DFT results

| compound | symmetry | functional | result |
|---|---|---|---|
| CuNi2(SeO3)2Cl2 | C2/m | r2SCAN+U+rVV10 | electron effective mass at 4° from the c axis 13 m₀; electron effective mass along the b axis 34 m₀ |
| titanium(II) bromide | P63mc | r2SCAN+U+rVV10 | in-plane electron effective mass m*_ab 3.0 m₀; electron mass parallel to the c-axis 20 m₀ |
| Cs2PbV3F12 | C2/m | r2SCAN+U | electron effective mass along a direction 17° from the reciprocal axis c* 3.0 m₀; electron effective mass along the b axis 9.7 m₀ |
| Rb2SiTe2Se | C2/m | r2SCAN+rVV10 | electron effective mass m_e* at 16° to [101] 0.69 m₀; electron effective mass along the b axis 0.76 m₀; electron effective mass m_e* at 6° to [10−1] 1.7 m₀ |
| Li3Sm2DySe6 | C2/m | r²SCAN | electron effective mass along the b axis 0.41 m₀; electron effective mass m_e* along the a direction 0.41 m₀; out-of-plane (⊥ ab) electron effective mass m* 0.52 m₀ |
| GdLu3S6 | P21/m | r²SCAN | electron effective mass along the b axis 0.39 m₀; electron effective mass along a direction 12° from the reciprocal axis c* 0.95 m₀; m_e* (12° from [100]) 1.7 m₀ |
| Li2CaRuCl8 | P-1 | r2SCAN+rVV10 | electron effective mass at 5° from the c axis 43 m₀ |
| YZnInTe3 | Pnma | r2SCAN+rVV10 | electron effective mass along the b axis 0.39 m₀; electron mass parallel to the c-axis 0.44 m₀; electron effective mass m_e* along the a direction 0.87 m₀ |